First-principles data

V5RhPt4 (P4/mmm), zinc-for-platinum substitution (site 1 of 2), 25% Zn-doped | optB88-vdW | electronic density of states near the Fermi level (within about 0.4 eV) 0.906 states/eV per atom
Y2Ni4CuP3 (P-4m2), neutral yttrium-on-copper antisite, 40-site supercell | r2SCAN meta-GGA | electronic density of states near the Fermi level (within about 0.4 eV) 0.475 states/eV per atom
MgMnPd14 (P4/mmm) | DFT (PBEsol) | electronic density of states near the Fermi level (within about 0.4 eV) 1.240 states/eV per atom | degree of spin polarisation around E_F 3.30 % | largest local magnetic moment (spin contribution) 3.931 Bohr magnetons
TaNb14Ir (Cmmm), neutral vacancy on the niobium sublattice (site 6 of 6), 32-site supercell | DFT (PBEsol) | electronic density of states near the Fermi level (within about 0.4 eV) 1.130 states/eV per atom
YNi2Zn3 (P6/mmm), lutetium-for-yttrium substitution, 1 out of 6 | DFT (PBEsol) | electronic density of states near the Fermi level (within about 0.4 eV) 0.591 states/eV per atom
PdZn3 (C2/m), neutral vacancy on the zinc sublattice (site 3 of 3), 32-site supercell | HISS | electronic density of states near the Fermi level (within about 0.4 eV) 0.249 states/eV per atom
ZrTi3N (Pm-3m) | HSEsol | electronic density of states near the Fermi level (within about 0.4 eV) 0.736 states/eV per atom
Ta5Nb3C8 (R-3m), hafnium-for-niobium substitution (site 2 of 2), 11.1% Hf-doped | BEEF-vdW | electronic density of states near the Fermi level (within about 0.4 eV) 0.330 states/eV per atom
Ca3CrN3 (Cmcm), neutral vacancy on the nitrogen sublattice (site 2 of 2), 28-site supercell | HSE06 hybrid DFT | electronic density of states near the Fermi level (within about 0.4 eV) 0.044 states/eV per atom | degree of spin polarisation around E_F -76.91 % | M_tot per cell 5 Bohr magnetons
CaLaSe2 (P4/mmm) | DFT (PBEsol) | electronic density of states near the Fermi level (within about 0.4 eV) 0.354 states/eV per atom | Hill shear modulus 35.76 GPa | E_Hill 90.68 GPa | elastic modulus C11 110.7 GPa | elastic modulus C12 69.31 GPa | elastic modulus C13 17.69 GPa
Nb5Ru (P4/mmm) | r2SCAN meta-GGA | electronic density of states near the Fermi level (within about 0.4 eV) 0.798 states/eV per atom
NbRuAu (Cmcm) | r2SCAN meta-GGA | electronic density of states near the Fermi level (within about 0.4 eV) 0.499 states/eV per atom
Ir3Co5 (I4/mmm), neutral cobalt-on-iridium antisite (next to 8 Co and 4 Ir), 32-site supercell | r2SCAN meta-GGA | electronic density of states near the Fermi level (within about 0.4 eV) 0.957 states/eV per atom | degree of spin polarisation around E_F -43.64 % | M_tot per cell 51.26 Bohr magnetons | largest local magnetic moment (spin contribution) 2.119 Bohr magnetons
Y6VO12 (R-3), neutral copper interstitial, 38-site supercell | DFT (PBEsol) (remark: doubtful) | electronic density of states near the Fermi level (within about 0.4 eV) 0.081 states/eV per atom | M_tot per cell 1 Bohr magnetons
CsBiN (C2/m) | DFT-LDA | electronic density of states near the Fermi level (within about 0.4 eV) 0.644 states/eV per atom
GeSi8C3 (Pmm2) | r2SCAN-L | electronic density of states near the Fermi level (within about 0.4 eV) 0.085 states/eV per atom
Pd3In (Pm-3m), platinum-for-indium substitution, 25% Pt-doped | DFT (PBEsol) | electronic density of states near the Fermi level (within about 0.4 eV) 0.898 states/eV per atom
MgNi6As3P (P-6m2) | r2SCAN meta-GGA | electronic density of states near the Fermi level (within about 0.4 eV) 0.542 states/eV per atom | ΔH_mix relative to MgNi6As4 (P-6m2) and MgNi6P4 (P-6m2) -8.387 meV atom⁻¹
V3Mo2Ru (P4/mmm), nickel-for-ruthenium substitution, 1 out of 4 | DFT (PBEsol) | electronic density of states near the Fermi level (within about 0.4 eV) 0.821 states/eV per atom
MgAg3ZnGa (P21/m) | HSE06 hybrid DFT | electronic density of states near the Fermi level (within about 0.4 eV) 0.217 states/eV per atom
Sb3Se2 (R-3m) | DFT-LDA | electronic density of states near the Fermi level (within about 0.4 eV) 0.521 states/eV per atom
ZrPdAs (P31m), bismuth-for-arsenic substitution (next to 3 Pd and 6 Zr), 1 out of 9 | HSE03 (remark: doubtful: the average over energy may be far from the value at the Fermi level itself, and can even change the other way) | electronic density of states near the Fermi level (within about 0.4 eV) 0.528 states/eV per atom
Pt12AuSb3 (P4/mmm), neutral antimony self-interstitial, 32-site supercell | r2SCAN meta-GGA (remark: doubtful: the cell's symmetry or starting geometry may have kept it from a lower structure) | electronic density of states near the Fermi level (within about 0.4 eV) 0.602 states/eV per atom
BaPt2As2 (I4/mmm) | r2SCAN+SOC | electronic density of states near the Fermi level (within about 0.4 eV) 0.426 states/eV per atom